Crystal  Symmetry  System  Theory  Remark  Result
model native oxide of Mo: a-MoO₃, 4.1 OH nm⁻²  -  tricarbonyl(1,3-cyclohexadiene)ruthenium adsorbed, 1.46 nm² supercell  transition-state theory on r2SCAN+rVV10  not checked against measurements; an electron probably moves on adsorption; one patch of a glass that a learned potential made  Arrhenius E_des for intact molecular desorption at 250 °C 0.89 eV; base-10 logarithm of the Arrhenius A factor for non-dissociative desorption in s⁻¹ at 250 °C 18.2; lg(k_des/s⁻¹), molecular desorption, T = 150 °C 7.5; lg(k_des/s⁻¹), molecular desorption, T = 250 °C 9.5; lg(k_des/s⁻¹), molecular desorption, T = 350 °C 10.9; lg(k_des/s⁻¹), molecular desorption, T = 450 °C 11.9
anatase TiO₂:La,P (1 La and 1 P at Ti sites, 8-formula-unit cell)  -  most stable of the configurations tested, unstressed P1 structure, axes as in ideal anatase with a ≤ b, single-domain constant-strain values at 0 K  r2SCAN+rVV10 with PBEsol's Born charges and ε∞  this method missed its lab check; the anatase cell is probably only metastable; the anatase cell is partly reconstructed  large-signal εr (E ∥ b, ±1 MV/cm) 28.5; field-induced polarization at 1 MV/cm along the b axis, for the stiffer field polarity 2.35 μC/cm2; energy storage density at 1 MV/cm along b, in the stiffer direction 1.17 J/cm³; induced polarization ΔP at E = 1 MV/cm in the more polarizable sense of b 2.51 μC/cm2; dielectric energy density at 1 MV/cm applied in the more easily polarised sense of the b axis 1.26 J/cm³
InGaZnO₄ in the amorphous phase  -  O atom (neighbours Ga at 1.83 Å (which has 4 O), Zn at 1.97 Å (5 O), Ga at 2.00 Å (4 O); 2.43 Å from the defect) at interstitial H (charge -1; as H on metal; nearest metals Ga at 1.6 Å, Ga at 2.6 Å, In at 2.7 Å, Zn at 2.9 Å and Ga at 3.0 Å)  LAK on r2SCAN geometries  such values missed their lab check; a learned potential made the glass; usually not the lowest form at this charge  ¹⁷O C_Q 4.72 MHz; EFG asymmetry parameter η 0.62
P21/c ZrO₂ co-doped with 12.5% Gd and 6.25% Si on the cation sublattice, charge-compensated by vacancies on 3.12% of O sites  -  no applied stress, one SQS realization with cell contents Zr₂₆Gd₄Si₂O₆₂  GGA-PBEsol  not checked against measurements  average high-frequency dielectric constant ε∞ 4.99
zinc-blende GaAs  F-43m  Sn on As's site, in its lowest form at each charge  DD-r2SCAN  -  V_rel (q = 0) 12.7 Å³; slope of the defect formation energy versus biaxial strain in the (001) plane (tensile positive) for charge state 0 -68 meV/%; strain derivative of the defect formation energy for uniaxial stress along [110] (tensile strain positive), charge state 0, minimum over defect orientations -54 meV/%; dE_f/dε for uniaxial stress ∥ [110] (ε > 0 in tension, q = 0, max. over orientations) -13 meV/%
O vacancy near an interface of the HfO₂/SiO₂/Si(001) stack  -  in HfO₂ (amorphous), distance 1.6 Å to the first SiO₂–HfO₂ boundary, interface 2, site with 3-fold hafnium coordination  TASK  one site in one model; one charge is only metastable; the glass itself may hold the carrier; the defect moves or rebonds away from this site; the same calculation in HSE06 missed its lab check  +1/0 CTL with respect to the VBM of Si 1.31 eV; 0/-1 CTL with respect to the VBM of Si 1.47 eV
Ag  #225  substitutional Hf impurity  r2SCAN + defect scattering theory  -  residual resistivity per atomic percent in the dilute limit 11.1 μΩ cm per at.%
Mo₃Si  #223  (210) slab, outer planes as cut: Mo4Si/Mo/Si/Mo at depths of 0.0/0.5/1.1/1.6 Å  r2SCAN+rVV10//rev-vdW-DF2  not checked against measurements  surface energy γ (at mid-range chemical potentials) 3.44 J m⁻²
CH₂CCH₂ adsorbed on the Mo (321) facet  -  -  rev-vdW-DF2  -  zero-point energy change on adsorption (ΔZPE) -0.05 eV; q_Bader(ads) -1.31 e; ΔΦ_ads at an area of 1.11 nm² per adsorbate -0.24 eV; highest-frequency harmonic mode of the adsorbate 3003 cm⁻¹
second intermediate (INT2) in Si-N bond cleavage by HF₂⁻(aq) in silicon nitride represented by the cluster Si(NH₂)₂F-NHSiH₃  -  6 further explicit waters, etchant at 1 mol/L, associative path; at this point: adduct  ωB97M-V/SMD//B3LYP-D4  -  Wiberg bond index of the Si–N bond to the leaving group 0.69; central Si atomic charge (IAO) 1.82 e; IAO charge on the leaving N -1.15 e
removal of one iodine atom from an isolated SnHI₃ molecule to leave SnHI₂  -  -  r2SCAN-D4//ωB97X-D3(BJ)  not checked against measurements  ΔE_diss(0 K) 2.38 eV
Mg-Zr co-doped wurtzite AlN with 4.17% Mg and 4.17% Zr on the cation sites  -  no applied stress, one SQS realization with cell contents Al₄₄Mg₂Zr₂N₄₈  r²SCAN  -  κ⊥ (static, perpendicular to c, fixed strain) 8.16; c-axis static dielectric constant, strain-clamped 9.99
neutral In–P bond hydrolysis in In(OH)₂(H₂O)–PH₂ (InP cluster model) in water  -  2 extra explicit H2O, pure water, hydrolysis reaction  LC-ωPBE-D3(BJ)/SMD//B3LYP-D4  this method missed its lab check; includes the metal's uptake of water; the metal may hold too few waters  Gibbs energy change ΔG for forming the prereaction complex from the separated reactants at 25 °C -0.4 kJ/mol; TS1 Gibbs energy minus the sum of the isolated reactant Gibbs energies (H transfer, T = 25 °C) 78.0 kJ/mol; G_INT − ΣG(isolated reactants) at 25 °C for the intact-bond intermediate with nothing new on the metal apart from water 27.0 kJ/mol; G(TS2) − G(separated reactants) for the In–P bond-breaking step at 25 °C 41.8 kJ/mol; Gibbs free energy of the product complex relative to the separated reactants at 25 °C 39.2 kJ/mol
adsorbed SiH₃Cl on the NH-terminated TiN(111) surface, with NH groups occupying all of the next N positions  -  adsorbed without dissociation, 1.08/nm²  r2SCAN+rVV10  not checked against measurements; an idealized termination  adsorbate binding energy Eb (more negative = stronger binding) -0.29 eV
Ge–H bond-breaking reaction between the HF₂⁻ anion and the Ge model cluster Ge(GeH₃)F₂-H with water as solvent  -  extra explicit waters: 3, etchant: 1 M, mechanism: associative  r2SCAN-D4/SMD//B3LYP-D4  this method missed its lab check; the change with temperature is unreliable; ωB97M-V's barriers for Ge and SiGe are far above those from measured etch rates  log10 of the Eyring rate constant per bond (s⁻¹) at 80 °C and 1 M etchant 0.2
gaseous Te(NH2)⁻  -  singlet, anion of: amidotellurium  ωB97X-D3(BJ)  -  Te Hirshfeld charge -0.73 e; total Hirshfeld charge of the coordinated NH2 group -0.27 e
the gas-phase dissociation NiF → Ni + F  -  -  r2SCAN-D4//ωB97X-D3(BJ)  not checked against measurements; an electronic state is unsure  ΔE_diss(0 K) 4.38 eV
the reaction CHCCHCHC* → CCHCHC* + CH* on Al-terminated θ-CuAl2(001)  -  -  harmonic transition-state theory on r2SCAN+rVV10//rev-vdW-DF2  the same calculation in rev-vdW-DF2 missed its lab check on barriers; the surface itself rearranges  base-10 logarithm of the forward reaction rate constant in s⁻¹ at 200 °C -4.1; base-10 logarithm of the forward reaction rate constant in s⁻¹ at 300 °C -1.1; base-10 logarithm of the forward reaction rate constant in s⁻¹ at 400 °C 1.0; log10 of the backward rate constant in site⁻¹ s⁻¹ at 300 °C and unit coverages 2.7
polar orthorhombic ZrO₂ doped with 12.5% Ce (cation-site basis), dopant-ordered by filling adjacent cation planes perpendicular to the Pca2_1 c axis in turn  -  mechanically free Zr₂₈Ce₄O₆₄ cell, single-domain switching by way of Pbcm, oxygen traversing the cation layers  r2SCAN+rVV10  -  anion switching displacement relative to the cations (mean) 0.763 angstrom; effective charge per anion over the polarisation reversal path -2.03 e
aqueous-phase acidic hydrolysis of the silicon–nitrogen bond by H₃O⁺ in silicon nitride modeled as the Si(NH₂)₂F-NHSiH₃ cluster  -  extra explicit waters: 2, etchant: 1 M, mechanism: associative  ωB97M-V/SMD//B3LYP-D4  this method missed its lab check  ΔEel(separated reactants → reactant complex) -72.5 kJ/mol; electronic energy of TS1 (Si–O bond formation) relative to the isolated reactants -63.9 kJ/mol; electronic energy of INT1 (adduct) relative to the isolated reactants -99.3 kJ/mol; electronic energy of TS2 (3 H transfers) relative to the separated reactants -84.7 kJ/mol; electronic energy of the second intermediate (adduct) relative to the isolated reactants -160.5 kJ/mol; TS3 electronic energy referenced to the free reactants (Si-O bond-forming step) -129.6 kJ/mol
zinc-blende GaSb  F-43m  interstitial Cr  HSE  a lower state may be missing; a further charge may be stable; this method missed its lab check  highest stable charge state 1 e; lower limit of the stable charge states 0.00 e
bare, unpassivated (001) surface of the monoclinic polymorph of HfO₂  -  O atom (in OH; bonded to H, and to 2 Hf of the surface) of reacted H2O (split into OH (on Hf) and H (on O)), surface concentration Γ = 0.95 nm⁻²  r2SCAN+rVV10  the surface is metastable, as it has a lower form; other products may be lower  internuclear distance of the oxygen-hydrogen bond 0.96 angstrom; distance from O to the nearest surface Hf atom 2.13 angstrom; d_max(O–Hf_surf) 2.21 angstrom; perpendicular height above the outermost heavy atom of the adsorbate-free substrate 0.2 angstrom
fcc Al(111) with a thin Al₂O₃ capping layer generated by melt-quench  -  layer loading 50 atoms per square nanometre, mean of 2 model structures, 111 Å² cell in plane  PBEsol + Boltzmann transport  the same calculation in r2SCAN missed its lab check; a learned potential made the layer  diffuse scattering fraction 1 - p (0 for specular scattering) 0.808; resistivity size-effect coefficient per surface, Δρ × t, thick-film limit 7.22 μΩ cm nm
beta-Ga2O3  C2/m  F on O's site next to a vacancy of O, in the lowest form on its migration path  r²SCAN  a rival form or path lies close; not checked against measurements  lowest principal value of the force dipole tensor at defect charge q = +1, Fermi level at the top of the valence band (positive when it dilates the crystal) -9.3 eV; elastic dipole tensor, middle principal component, q = +1, EF at VBM, positive if the defect expands the lattice -1.1 eV; largest elastic dipole eigenvalue at charge +1, Fermi energy at the valence-band maximum (positive if the lattice expands) 1.7 eV
the gas-phase dissociative electron attachment e⁻ + CoEt(CO)3 → Co(CO)3 + C2H5⁻  -  -  r2SCAN-D4//ωB97X-D3(BJ)  not checked against measurements; the double hybrid and the other functionals disagree  0 K thermochemical threshold energy 2.39 eV
pyridine adsorbed on bare RuO2(110)  -  adsorbed without dissociation, 0.85/nm²  vdW-DF2  -  minimum N-Ru distance between adsorbate N and surface Ru 2.21 angstrom
substitutional La on the W site in freestanding 2H-WSe₂ monolayer  -  -  rev-vdW-DF2  not checked against measurements  formation energy when neutral (from double-hcp La and bcc W) 1.15 eV
amorphous oxide with a metal composition of In:Ga:Zn = 2:2:1  -  28 In atoms, undefected host, quenched structure no. 8  LAK on r2SCAN geometries  such values missed their lab check, which had only other elements; a learned potential made the glass  avg. ¹¹⁵In QCC magnitude (C_Q, all sites) 200 MHz; ¹¹⁵In QCC C_Q (mean magnitude over the 10 atoms with an oxygen coordination number of 5) 197 MHz; ¹¹⁵In QCC C_Q (mean magnitude over the 17 atoms with an oxygen coordination number of 6) 193 MHz
c-Si  -  substitutional In impurity paired with C in an interstitial position, charge -1, Cs symmetry, local vibrational mode: the 3rd highest of 3, mostly of atoms other than the defect's C  RPBE at r2SCAN's lattice  -  harmonic wavenumber for a supercell of 64 lattice sites with single-k-point sampling 539 cm⁻¹
gas-phase dissociative electron attachment e⁻ + Ru(dmbd)(CO) → Ru(CO)⁻ + dmbd  -  dmbd: 2,3-dimethylbutadiene  PBE0-D3(BJ)//ωB97X-D3(BJ)  not checked against measurements  0 K thermochemical threshold energy 1.63 eV
GaAs (F-43m) with C on 6.25% of the As sites (1.4×10²¹ cm⁻³)  -  periodic array of neutral dopants, at the undoped r2SCAN lattice, no spin-orbit coupling  LAK on r2SCAN geometries  the same calculation in HSE06 missed its lab check  calculated dopant-induced band-gap change ΔEg between host-derived band edges -0.277 eV
adsorbed CH₂NC on the Si-terminated (011) facet of IrSi (axes chosen so that b < a < c)  -  -  rev-vdW-DF2  -  nearest surface Ir distance from adsorbate C 2.01 angstrom; nearest surface Si distance from adsorbate C 1.94 angstrom; longest intra-adsorbate C-N bond length 1.46 angstrom; C–H bond distance in the adsorbate 1.10 angstrom